{"formula": "LaRhP", "sg": "I41md, no. 109", "case": "substitutional antimony impurity at the phosphorus site, 1 in 10", "xc": "HSE", "remark": "doubtful: it includes the strain energy of another functional's geometry", "substitution energy [eV]": 1.01}
{"formula": "wurtzite gallium phosphide", "case": "substitutional rhodium impurity at the gallium site, 1 in 18", "xc": "HSE", "remark": "doubtful: it includes the strain energy of another functional's geometry", "substitution energy [eV]": 1.90}
{"formula": "Ti5Ni3", "sg": "P4/mmm, no. 123", "case": "substitutional scandium impurity at the titanium site (14-fold site), 1 in 20", "xc": "r²SCAN", "substitution energy [eV]": 0.31}
{"formula": "SrMg2Bi2", "sg": "P-1, no. 2", "case": "substitutional sodium impurity at the strontium site, 1 in 5", "xc": "HSE", "remark": "doubtful: it includes the strain energy of another functional's geometry", "substitution energy [eV]": 1.57}
{"formula": "TiPdSi", "sg": "Pnma", "case": "Nb substituting for Ti, 1 in 8", "xc": "PET-MAD-S 1.6 (machine-learned potential)", "substitution energy [eV]": 0.40}
{"formula": "WCoGe", "sg": "P31m, no. 157", "case": "substitutional tin impurity at the germanium site (9-fold site), 1 in 9", "xc": "r²SCAN", "substitution energy [eV]": 1.49}
{"formula": "MnAu2Al", "sg": "P4/mmm", "case": "Ni substituting for Mn, 1 in 8", "xc": "r²SCAN", "remark": "not the ground state", "substitution energy [eV]": 0.58}
{"formula": "SrPbHf2O6", "sg": "Amm2, no. 38", "case": "substitutional nitrogen impurity at the oxygen site (site 4 of 4), 1 in 18", "xc": "HSE", "substitution energy [eV]": 5.32}
{"formula": "ordered In0.75Ga0.25P0.5As0.5", "sg": "R3m, no. 160", "case": "substitutional selenium impurity at the phosphorus site (site 1 of 4), 1 in 12", "xc": "PET-OMAD-S (machine-learned potential)", "substitution energy [eV]": -0.45}
{"formula": "Ti3Ir2Sn3", "sg": "P-62m, no. 189", "case": "substitutional tungsten impurity at the titanium site, 1 in 9", "xc": "SCAN", "remark": "doubtful: it includes the strain energy of another functional's geometry", "substitution energy [eV]": 2.41}
{"formula": "Mg3Cd3SSe5", "sg": "Cm", "case": "Bi substituting for Mg (site 2 of 3), 1 in 9", "xc": "LDA", "remark": "doubtful: it includes the strain energy of another functional's geometry", "substitution energy [eV]": 3.63}
{"formula": "ScGaMgO4", "sg": "R3m, no. 160", "case": "substitutional lithium impurity at the magnesium site, 1 in 4", "xc": "GGA-PBEsol", "substitution energy [eV]": 3.79}
{"formula": "Sc2TiB6", "sg": "P-31m", "case": "Hf substituting for Sc, 1 in 12", "xc": "MS0", "remark": "doubtful: it includes the strain energy of another functional's geometry", "substitution energy [eV]": -0.55}
{"formula": "CdSnPSb", "sg": "I212121", "case": "Fe substituting for Sn, 1 in 8", "xc": "HSE", "substitution energy [eV]": 1.07}
{"formula": "NbCrN", "sg": "P4/nmm, no. 129", "case": "substitutional lead impurity at the niobium site, 1 in 8", "xc": "SOGGA", "remark": "doubtful: it includes the strain energy of another functional's geometry", "substitution energy [eV]": 6.65}
{"formula": "ordered In0.5Al0.5P0.5Sb0.5", "sg": "Pmc21, no. 26", "case": "substitutional silicon impurity at the antimony site, 1 in 8", "xc": "GGA-PBEsol", "remark": "doubtful", "substitution energy [eV]": 0.66}
{"formula": "SnZrNb2S8", "sg": "P3m1", "case": "Pb substituting for Sn, 1 in 4", "xc": "vdW-DF2", "remark": "doubtful: it includes the strain energy of another functional's geometry", "substitution energy [eV]": 1.24}
{"formula": "ordered Mg0.75Zn0.25O", "sg": "P-43m, no. 215", "case": "substitutional chlorine impurity at the oxygen site, 1 in 16", "xc": "MACE-MPA-0 (machine-learned potential)", "substitution energy [eV]": 2.79}
{"formula": "VMnAl2", "sg": "P4/mmm, no. 123", "case": "substitutional rhenium impurity at the manganese site, 1 in 8", "xc": "LDA", "remark": "doubtful: it includes the strain energy of another functional's geometry", "substitution energy [eV]": 0.44}
{"formula": "Zr3Pd2Zn", "sg": "P4mm", "case": "In substituting for Pd (13-fold site), 1 in 8", "xc": "r2SCAN+SOC", "remark": "doubtful: it includes the strain energy of another functional's geometry", "substitution energy [eV]": 1.32}
{"formula": "L12 CrNi3", "sg": "Pm-3m, no. 221", "case": "substitutional manganese impurity at the chromium site, 1 in 8", "xc": "PET-OMat-S (machine-learned potential)", "substitution energy [eV]": -0.54}
{"formula": "TiRuPtAl", "sg": "P4mm, no. 99", "case": "substitutional scandium impurity at the titanium site, 1 in 8", "xc": "GAM", "remark": "doubtful: it includes the strain energy of another functional's geometry", "substitution energy [eV]": -0.16}
{"formula": "Sr2PdSn3", "sg": "Fmmm, no. 69", "case": "substitutional lithium impurity at the palladium site, 1 in 4", "xc": "LDA", "substitution energy [eV]": 0.30}
{"formula": "TaRh", "sg": "Pmma, no. 51", "case": "substitutional tungsten impurity at the tantalum site (site 1 of 2), 1 in 12", "xc": "SOGGA", "remark": "doubtful: it includes the strain energy of another functional's geometry", "substitution energy [eV]": 0.60}
{"formula": "MgCu2SiSe4", "sg": "Pmn21", "case": "B substituting for Si, 1 in 4", "xc": "r2SCAN+rVV10", "substitution energy [eV]": 1.26}
{"formula": "Ru2Al3", "sg": "I4/mmm, no. 139", "case": "substitutional arsenic impurity at the ruthenium site, 1 in 10", "xc": "GGA-PBEsol", "substitution energy [eV]": 2.52}
{"formula": "stishovite (SiO2)", "sg": "P42/mnm", "case": "Zn substituting for Si, 1 in 8", "xc": "GGA-PBEsol", "substitution energy [eV]": 7.83}
{"formula": "Sr2RuAlO6", "sg": "Fm-3m", "case": "La substituting for Sr, 1 in 8", "xc": "SCAN+rVV10", "remark": "not the ground state; doubtful: it includes the strain energy of another functional's geometry", "substitution energy [eV]": -2.29}
{"formula": "Sr2TeH2", "sg": "I4/mmm", "case": "Se substituting for Te, 1 in 9", "xc": "HSE", "remark": "doubtful: it includes the strain energy of another functional's geometry", "substitution energy [eV]": -0.27}
{"formula": "Ca6Zn5Ga", "sg": "C2/m, no. 12", "case": "substitutional cadmium impurity at the zinc site (site 2 of 3), 1 in 15", "xc": "r²SCAN", "substitution energy [eV]": -0.25}
{"formula": "Ca3SiO", "sg": "Imma, no. 74", "case": "substitutional arsenic impurity at the oxygen site, 1 in 6", "xc": "SevenNet-0 (machine-learned potential)", "substitution energy [eV]": 5.90}
{"formula": "W2TiMoSe8", "sg": "Pmm2, no. 25", "case": "substitutional bismuth impurity at the selenium site (next to 1 Mo and 2 W), 1 in 16", "xc": "PET-MAD-S 1.6 (machine-learned potential)", "remark": "doubtful: it includes the strain energy of another functional's geometry", "substitution energy [eV]": 1.96}